Formula; Space group; Method; Formation enthalpy [eV per atom]
MnRh2Se4; C2/m; r²SCAN+rVV10; -0.61